Computed values

## Si3As4 in C2/m
DFT-r2SCAN results
magnetic moment per atom: 0.00 Bohr magnetons per atom

## NbZnMgLaN4 in I-4, #82
DFT-r2SCAN results
density: 5.71 g/cc
decomposition energy (negative if stable): 29 meV/atom
cohesive energy: 5.17 eV/atom

## NbTi2C3(01-12) surface in P-3m1, #164
DFT-r2SCAN results
work function φ: 3.93 eV

## SiPF7 in Pmn21, (101) surface
r2SCAN+rVV10 results
surface energy: 0.10 J/m2

## GaCdKSb2 in Pnma, #62
HSE06+D3 results
density: 5.27 g/cc

## GaKGeAs2(11-20) surface in R3m, #160
r2SCAN+rVV10 results
surface energy: 0.81 J/m2

## GaMgSiAs3 in Cc, #9
r2SCAN+rVV10 results
calculated VBM–CBM gap: 1.65 eV

## Cs2TeSe2(201) surface in Cmc21, #36
r2SCAN+rVV10 results
surface energy: 0.33 J/m2